First-principles data

According to PBEsol + Landauer transport, the rock-salt TiN(001) / fcc Ir(111) junction (listed from the bottom up, matched at 11:16 surface cells, strained by up to 1.8%, each crystal's close-packed rows turned from the last one's by 4°) (remark: the same calculation in r2SCAN missed its lab check on sharp joins of pure metals; an idealized interface; a lower structure may exist) has a resistance-area product of 2.79 fΩ m², an average electron reflection probability R from the lower TiN side of 74.3 %, a mean electron reflectivity seen from the upper Ir of 85.2 % and a conductance per area from the Landauer formula of 0.2863 ×10¹⁵ S/m². According to r2SCAN + Landauer transport, the Σ51 (1 1 10)[1-10] symmetric tilt grain boundary in bcc Mo (remark: this method missed its lab check) has a resistance-area product of 0.604 fΩ m², a mean electron reflection probability of 42.8 % and a conductance per area from the Landauer formula of 0.7080 ×10¹⁵ S/m². At the r2SCAN + Landauer transport level, the (101)[010] symmetric tilt GB in C11b-structure WSi₂ (remark: this method missed its lab check on pure metals' clean boundaries; sensitive to the cell, as the crystal has few channels; may not be converged) shows a resistance-area product of 3.22 fΩ m², a mean electron reflection probability of 31.9 % and a conductance per area from the Landauer formula of 0.09912 ×10¹⁵ S/m². According to r2SCAN + Landauer transport, the fcc Cu Σ3 [1-10] ATGB with (11 11 -7)/(-1 -1 17) planes (remark: this method missed its lab check) has a resistance-area product of 0.120 fΩ m², a mean electron reflection probability for incidence from the (11 11 -7) grain of 12.4 %, a mean electron reflection probability for incidence from the (-1 -1 17) grain of 11.2 % and a conductance per area from the Landauer formula of 0.9879 ×10¹⁵ S/m². According to r2SCAN + Landauer transport, the Σ3(55-4)/(-1-18)[1-10] asymmetric tilt GB in bcc Ta (remark: this method missed its lab check) has a resistance-area product of 0.516 fΩ m², a mean electron reflection probability for incidence from the (55-4) grain of 46.7 %, a mean electron reflection probability for incidence from the (-1-18) grain of 48.0 % and a conductance per area from the Landauer formula of 0.9171 ×10¹⁵ S/m². At the r2SCAN + Landauer transport level, the MnP-type NiSi(010)–N–MnP-type NiSi(010) junction with 3.5 N atoms per nm² (listed from the bottom up, close-packed rows parallel) (remark: this method missed its lab check on sharp joins of pure metals; an idealized interface) shows a resistance-area product of 1.31 fΩ m², a mean electron reflection probability of 42.1 % and a conductance per area from the Landauer formula of 0.3226 ×10¹⁵ S/m². At the LAK + Landauer transport level, the (10-11) twin boundary in WC-type WC (remark: the same calculation in r2SCAN missed its lab check on pure metals' clean boundaries) shows a resistance-area product of 4.15 fΩ m², a mean electron reflection probability of 46.6 % and a conductance per area from the Landauer formula of 0.1123 ×10¹⁵ S/m². According to LAK + Landauer transport, the (20-21)[1-210] STGB in hcp Ru (remark: the same calculation in r2SCAN missed its lab check) has a resistance-area product of 0.468 fΩ m², a mean electron reflection probability of 41.3 % and a conductance per area from the Landauer formula of 0.8825 ×10¹⁵ S/m². At the PBEsol + Landauer transport level, the Σ79 (11 1 6)[11-2] symmetric tilt grain boundary in bcc W (remark: the same calculation in r2SCAN missed its lab check) shows a resistance-area product of 1.22 fΩ m², a mean electron reflection probability of 53.1 % and a conductance per area from the Landauer formula of 0.4351 ×10¹⁵ S/m². At the LAK + Landauer transport level, the Mo2N (fcc metal with ordered N in half of its octahedral holes)(001) / hcp Ru(0001) junction (listed from the bottom up, matched at 6:17 surface cells, strained by up to 1.8%, each crystal's close-packed rows turned from the last one's by 4°) (remark: the same calculation in r2SCAN missed its lab check on sharp joins of pure metals; an idealized interface; may not be converged) shows a resistance-area product of 2.13 fΩ m², an average electron reflection probability R from the lower Mo₂N side of 52.3 %, a mean electron reflectivity seen from the upper Ru of 81.5 % and a conductance per area from the Landauer formula of 0.3142 ×10¹⁵ S/m². According to PBEsol + Landauer transport, MoSi₂ (C11b) (314) twin boundary (remark: the same calculation in r2SCAN missed its lab check on pure metals' clean boundaries; sensitive to the cell, as the crystal has few channels) has a resistance-area product of 11.8 fΩ m², a mean electron reflection probability of 63.0 % and a conductance per area from the Landauer formula of 0.05323 ×10¹⁵ S/m². At the LAK + Landauer transport level, the L12 Al3Sc(111) / 11 atomic planes of Ta-terminated rock-salt TaN(111) / L12 Al3Sc(111) junction (listed from the bottom up, matched at 4:13:4 surface cells, strained by up to 2.1%, each crystal's close-packed rows turned from the last one's by 14° then 14°, the two leads twinned) (remark: the same calculation in r2SCAN missed its lab check on sharp joins of pure metals; an idealized interface) shows a resistance-area product of 4.46 fΩ m², a mean electron reflection probability of 70.7 % and a conductance per area from the Landauer formula of 0.1585 ×10¹⁵ S/m². According to PBEsol+SOC + Landauer transport, the CsCl-type IrAl(110) / 4 atomic planes of bcc Ta(110) / CsCl-type IrAl(110) junction (listed from the bottom up, matched at 4:6:4 surface cells, strained by up to 3.1%, each crystal's close-packed rows turned from the last one's by 16° then 16°) (remark: the same calculation in r2SCAN missed its lab check on sharp joins of pure metals; an idealized interface) has a resistance-area product of 11.5 fΩ m², a mean electron reflection probability of 78.5 % and a conductance per area from the Landauer formula of 0.06845 ×10¹⁵ S/m². At the PBEsol + Landauer transport level, the Σ61 (954)[-111] symmetric tilt grain boundary in fcc Al (remark: the same calculation in r2SCAN missed its lab check) shows a resistance-area product of 0.305 fΩ m², a mean electron reflection probability of 31.2 % and a conductance per area from the Landauer formula of 1.026 ×10¹⁵ S/m². At the LAK + Landauer transport level, the Σ5 (210)[001] symmetric tilt grain boundary in rock-salt ZrN (remark: the same calculation in r2SCAN missed its lab check on pure metals' clean boundaries) shows a resistance-area product of 1.53 fΩ m², a mean electron reflection probability of 62.8 % and a conductance per area from the Landauer formula of 0.4110 ×10¹⁵ S/m². At the LAK + Landauer transport level, the Σ5 (310)[001] symmetric tilt grain boundary in CsCl-type NiAl (remark: the same calculation in r2SCAN missed its lab check on pure metals' clean boundaries) shows a resistance-area product of 0.594 fΩ m², a mean electron reflection probability of 37.2 % and a conductance per area from the Landauer formula of 0.6264 ×10¹⁵ S/m². At the PBEsol + Landauer transport level, the Σ3 (771)/(113)[1-10] asymmetric tilt grain boundary in rock-salt TiN (remark: the same calculation in r2SCAN missed its lab check on pure metals' clean boundaries) shows a resistance-area product of 1.21 fΩ m², a mean electron reflection probability for incidence from the (771) grain of 60.5 %, a mean electron reflection probability for incidence from the (113) grain of 59.7 % and a conductance per area from the Landauer formula of 0.4979 ×10¹⁵ S/m². According to PBEsol+SOC + Landauer transport, the bcc W(110) / 4 atomic planes of bcc Mo(110) / bcc W(110) junction (listed from the bottom up, strained by up to 0.4%, close-packed rows parallel) (remark: the same calculation in r2SCAN missed its lab check on sharp joins of pure metals; an idealized interface) has a resistance-area product of 0.247 fΩ m², a mean electron reflection probability of 15.6 % and a conductance per area from the Landauer formula of 0.6286 ×10¹⁵ S/m². At the LAK + Landauer transport level, the fcc Ir(001) / 6.8 Cl atoms per nm² / fcc Ir(001) junction (listed from the bottom up, close-packed rows parallel) (remark: the same calculation in r2SCAN missed its lab check on sharp joins of pure metals; an idealized interface; a lower structure may exist) shows a resistance-area product of 1.40 fΩ m², a mean electron reflection probability of 73.5 % and a conductance per area from the Landauer formula of 0.5252 ×10¹⁵ S/m². At the PBEsol + Landauer transport level, the asymmetric 103° (1 3 -3)/(2 0 -3) boundary in a C54-type TiSi₂ bicrystal (with a the shortest axis and c the longest) (remark: the same calculation in r2SCAN missed its lab check on pure metals' clean boundaries; a form of nearly equal energy has another resistance) shows a resistance-area product of 1.44 fΩ m², a mean electron reflection probability of 47.2 % and a conductance per area from the Landauer formula of 0.3278 ×10¹⁵ S/m². At the r2SCAN + Landauer transport level, the D513 Ni2Al3(11-20) / 7.4 F atoms per nm² / D513 Ni2Al3(11-20) junction (listed from the bottom up, close-packed rows parallel) (remark: this method missed its lab check on sharp joins of pure metals; an idealized interface; a lower structure may exist) shows a resistance-area product of 1.48 fΩ m², a mean electron reflection probability of 45.5 % and a conductance per area from the Landauer formula of 0.3078 ×10¹⁵ S/m². At the PBEsol + Landauer transport level, the Σ5 (430)/(100)[001] asymmetric tilt grain boundary in fcc Au (remark: the same calculation in r2SCAN missed its lab check) shows a resistance-area product of 0.296 fΩ m², a mean electron reflection probability for incidence from the (430) grain of 22.1 %, a mean electron reflection probability for incidence from the (100) grain of 19.3 % and a conductance per area from the Landauer formula of 0.6986 ×10¹⁵ S/m². At the r2SCAN + Landauer transport level, the asymmetric 61.9° grain boundary (1 -5 5)/(-7 -1 1) (Σ17) in fcc Rh (remark: this method missed its lab check) shows a resistance-area product of 0.335 fΩ m², a mean electron reflection probability for incidence from the (1 -5 5) grain of 43.2 %, a mean electron reflection probability for incidence from the (-7 -1 1) grain of 44.6 % and a conductance per area from the Landauer formula of 1.310 ×10¹⁵ S/m². According to PBEsol + Landauer transport, an hcp-Ru/rock-salt-TaN/hcp-Ru stack with (0001) electrodes and an 15-atomic-layer, Ta-terminated TaN(111) barrier (listed from the bottom up, matched at 4:3:4 surface cells, strained by up to 0.3%, each crystal's close-packed rows turned from the last one's by 30° then 30°) (remark: the same calculation in r2SCAN missed its lab check on sharp joins of pure metals; an idealized interface; a lower structure may exist) has a resistance-area product of 2.00 fΩ m², a mean electron reflection probability of 76.8 % and a conductance per area from the Landauer formula of 0.3839 ×10¹⁵ S/m². According to PBEsol + Landauer transport, the asymmetric 61.9° grain boundary (1 -5 5)/(-7 -1 1) (Σ17) in CsCl-type OsAl (remark: the same calculation in r2SCAN missed its lab check on pure metals' clean boundaries; a form of nearly equal energy has another resistance) has a resistance-area product of 1.84 fΩ m², a mean electron reflection probability for incidence from the (1 -5 5) grain of 72.0 %, a mean electron reflection probability for incidence from the (-7 -1 1) grain of 70.0 % and a conductance per area from the Landauer formula of 0.3856 ×10¹⁵ S/m². According to r2SCAN + Landauer transport, the fcc Cu(111) / D022 Al3Ta(112) junction (listed from the bottom up, matched at 15:3 surface cells, strained by up to 2.4%, each crystal's close-packed rows turned from the last one's by 11°) (remark: this method missed its lab check on sharp joins of pure metals; an idealized interface; sensitive to the cell, as the crystal has few channels) has a resistance-area product of 6.24 fΩ m², a R̄ (incident from bottom Cu) of 91.5 %, a mean electron reflection probability for incidence from the upper Al₃Ta of 27.9 % and a conductance per area from the Landauer formula of 0.09557 ×10¹⁵ S/m². According to PBEsol + Landauer transport, the bcc Ta(110) / C54 TiSi2(001) junction (listed from the bottom up, matched at 10:4 surface cells, strained by up to 0.9%, each crystal's close-packed rows turned from the last one's by 4°, with a the shortest axis and c the longest) (remark: the same calculation in r2SCAN missed its lab check on sharp joins of pure metals; an idealized interface) has a resistance-area product of 1.56 fΩ m², a R̄ (incident from bottom Ta) of 79.5 %, a mean electron reflection probability for incidence from the upper TiSi₂ of 32.8 % and a conductance per area from the Landauer formula of 0.3605 ×10¹⁵ S/m². At the PBEsol + Landauer transport level, the Σ5 (210)[001] symmetric tilt grain boundary in fcc Ag (remark: the same calculation in r2SCAN missed its lab check) shows a resistance-area product of 0.208 fΩ m², a mean electron reflection probability of 15.6 % and a conductance per area from the Landauer formula of 0.7501 ×10¹⁵ S/m². At the PBEsol + Landauer transport level, the CsCl-type RuAl(110)–O–CsCl-type RuAl(110) junction with 3.2 O atoms per nm² (listed from the bottom up, close-packed rows parallel) (remark: the same calculation in r2SCAN missed its lab check on sharp joins of pure metals; an idealized interface) shows a resistance-area product of 0.532 fΩ m², a mean electron reflection probability of 42.1 % and a conductance per area from the Landauer formula of 0.7907 ×10¹⁵ S/m². At the r2SCAN + Landauer transport level, the antiphase boundary on (0 0 1) with displacement vector 1/2[1 0 0] in fluorite CoSi2 (remark: this method missed its lab check on pure metals' clean boundaries) shows a resistance-area product of 1.25 fΩ m², a mean electron reflection probability of 49.7 % and a conductance per area from the Landauer formula of 0.3973 ×10¹⁵ S/m². According to LAK + Landauer transport, the (11-24)[1-100] STGB in hcp Os (remark: the same calculation in r2SCAN missed its lab check) has a resistance-area product of 1.30 fΩ m², a mean electron reflection probability of 65.3 % and a conductance per area from the Landauer formula of 0.5005 ×10¹⁵ S/m². According to r2SCAN + Landauer transport, the bcc W(110)/melt-quenched WO₂/bcc W(110) junction with a WO₂ thickness of about 7 Å (the lowest in energy of 3 small samples, listed from the bottom up, close-packed rows parallel) (remark: this method missed its lab check on sharp joins of pure metals; a learned potential made the glass; the film has reacted with the leads) has a resistance-area product of 11.6 fΩ m², a mean electron reflection probability of 90.3 % and a conductance per area from the Landauer formula of 0.07806 ×10¹⁵ S/m².